Computed values

Compound & Symmetry & System & Functional & Remark & Result \\
\hline
CH$_{3}$CH(CH$_{2}$)CH$_{3}$ ligand detachment from Rh(CH$_{3}$CH(CH$_{2}$)CH$_{3}$)(CO)$_{2}$* to give Rh(CO)$_{2}$* and CH$_{3}$CH(CH$_{2}$)CH$_{3}$* on the Al/Rh termination of RhAl(110) & - & - & RPBE//rev-vdW-DF2 & this method puts whole depositions too far uphill & Δ$_{r}$E for separately adsorbed species -0.37 eV \\
gaseous TiCpMe2⁻ & - & triplet, anion of: (cyclopentadienyl)dimethyltitanium & r²SCAN-D4//ωB97X-D3(BJ) & the singlet is spin-contaminated, so the true gap is probably about twice this & singlet–triplet electronic energy gap (E$_{S}$ − E$_{T}$) 0.23 eV \\
bare Ru(0001) & - & reaction RuO4 → RuO3* + O* at a full inhibitor layer of CF3COOH (bound by CF3COOH → C2O2F3* + ½ H2; 6.3 per nm²), less one molecule per cell,, 1.57 nm² cell, gas at 10 Pa & transition-state theory on rev-vdW-DF2//r²SCAN+rVV10 & not checked against measurements; from a constrained structure, not a true saddle; the inhibitors move aside, over an unknown barrier; the rate leaves out the wait in a deeper state, so may be far too fast; the top may be a constrained point on the way into the layer; with estimated vibrations & k$_{B}$ T² d ln k/dT for the reaction from the adsorbed state at 250 °C 1.10 eV; lg(k/s⁻¹) for the reaction starting from the adsorbed state, 250 °C 1.4; log10 k$_{r}$ (reverse reaction, k$_{r}$ in s⁻¹) at 250 °C -35.0; decadic logarithm of the reaction probability per incident molecule at 250 °C -13.3 \\
ordered Hf$_{0.5}$Zr$_{0.5}$O$_{2}$ & No. 65 & germanium dopant on a hafnium site & DD-RSH-CAM & - & closest germanium–oxygen distance, charge state +2 1.77 Å; Ge dopant offset from the lattice site at q = +2 0.37 Å; closest germanium–oxygen distance, charge state +1 1.85 Å; Ge dopant offset from the lattice site at q = +1 0.17 Å; closest germanium–oxygen distance, charge state 0 1.94 Å; Ge dopant offset from the lattice site at q = 0 0.00 Å \\
F_O in a-InGaZnO$_{4}$ (cooling rate 3 K/ps) & - & on a host O site, original nearest neighbours Ga (1.84 Å), Ga (1.86 Å) and In (2.20 Å) & DD-PBE0 & a learned potential made the glass; not checked against measurements; one site in one model & O-vacancy filling reaction energy vs. ½F$_{2}$ (q$_{empty}$ = 0, q$_{filled}$ = +1, E$_{F}$ at CBM, favorable below zero) -3.76 eV; O-vacancy filling reaction energy vs. ½F$_{2}$ (q$_{empty}$ = +2, q$_{filled}$ = +1, E$_{F}$ at CBM, favorable below zero) -6.43 eV \\
gaseous IBr & - & name: iodine monobromide & B2GP-PLYP-D3(BJ)//ωB97X-D3(BJ) & not checked against measurements; probably a little low, as the bonds to iodine come out too short & vertical electron affinity 1.42 eV; E(neutral) − E(anion) at the anion's equilibrium geometry 3.35 eV \\
low quartz (SiO$_{2}$) & - & complex of a carbon dopant on a silicon site and a gallium dopant on a silicon site, charge 0, C1 symmetry, local vibrational mode: the highest of 2, mainly a stretch of O-C & r2SCAN & its lab check passed, but had no case like this & wave number within the harmonic approximation 1634 1/cm; harmonic vibrational wavenumber after ¹²C → ¹³C isotopic substitution of the defect's C 1592 1/cm; harmonic frequency ω with an O atom 1.24 Å away from the defect's C labeled as ¹⁸O instead of ¹⁶O 1609 1/cm \\
IrLaSi & No. 198 & r2SCAN lattice parameters and atomic positions & HSE06 & - & Fermi velocity averaged over the Fermi surface 5.42 ×10⁵ m/s \\
CH$_{3}$NH$_{2}$(a) → CH$_{3}$(a) + NH$_{2}$(a), TiN(100), N/Ti termination & - & - & optB88-vdW//rev-vdW-DF2 & not checked against measurements & Δ$_{r}$E for separately adsorbed species 0.15 eV \\
monoclinic HfO2(010) between TiN(001) electrodes with 3.7 more O per nm² & - & Ti atom (bonded to 4 N at 1.96 to 2.12 Å and 1 O at 2.09 Å; 3.2 Å from the defect's centre; in the electrode's outer plane) at Al on N's site (2.4 Å into the monoclinic HfO2(010) from the electrode's outer plane) in a stack & LAK ΔSCF on r²SCAN geometries & atoms' shifts narrowly missed their lab check; one small model of the interface; includes a wider rearrangement of the stack; atoms move off their sites & titanium 2p3/2 photoelectron binding energy E$_{b}$ below the Fermi level, calibrated to one experimental reference line 455.18 eV; ΔE$_{B}$(Ti 2p) relative to the electrode-interior average without the defect 0.34 eV \\
(110) surface of molybdenum with a 2×1 superstructure of oxygen in threefold hollows at half-monolayer coverage & - & Mo atom (in C5MoO5; bonded to 5 C, and to O of the surface) of reacted Mo(CO)6 (split into C5MoO5 (on Mo and O) and CO (on Mo)), surface coverage 0.89 nm⁻² & RPBE ΔSCF on r²SCAN+rVV10 geometries & its lab check passed, but had no case like this; other products may be lower; less sure for a transition metal in a compound & binding energy of the Mo 3d5/2 photoemission line (zero at the Fermi level, calibrated using one measured line) 228.19 eV; molybdenum 3d5/2 core-electron binding energy shift (ΔCEBE) from the same level in the substrate 0.29 eV \\
O$_{2}$-for-Te substitution in a suspended 2H-MoTe$_{2}$ monolayer & - & - & rev-vdW-DF2 & not checked against measurements & E$_{form}$ (neutral, O$_{2}$(g) and Te(s) reservoirs) -2.87 eV \\
the reaction SiHN(C(CH3)(NCH3))(CH3)* → Me-amd* + SiH* on Ni-terminated δ-Ni2Si(100) (axes b < a < c) & - & Me-amd: N,N'-dimethylacetamidinate & RPBE//rev-vdW-DF2 & not checked against measurements & Δ$_{r}$E for separately adsorbed species 0.20 eV \\
gas-phase reaction HF + SiH(OSiH3)3 → H2 + SiF(OSiH3)3 & - & second reactant: a molecular model of a hydride; surface modeled: silica & transition-state theory with Eckart tunneling on PBE0-D3(BJ)//ωB97X-D3(BJ) & not checked against measurements & common logarithm of the high-pressure limiting rate coefficient in cm³ molecule⁻¹ s⁻¹ at 100 °C -28.6; common logarithm of the high-pressure limiting rate coefficient in cm³ molecule⁻¹ s⁻¹ at 200 °C -25.3; common logarithm of the high-pressure limiting rate coefficient in cm³ molecule⁻¹ s⁻¹ at 300 °C -23.1; common logarithm of the high-pressure limiting rate coefficient in cm³ molecule⁻¹ s⁻¹ at 400 °C -21.5 \\
gaseous Hf(NCO)4⁺ & - & doublet, cation of: tetrakis(isocyanato)hafnium & ωB97X-D3(BJ) & - & zero-point energy E$_{ZP}$ 1.413 eV \\
bare Cu(111) & - & etch step HF(g) → F (on 3 Cu) + H (on 3 Cu) (HF breaking its H-F bond), 0.88 nm² cell & r²SCAN+rVV10 & not checked against measurements & E$_{ads}$ before reaction (negative = bound) -0.20 eV; E(product) − E(separated reactants) -0.70 eV \\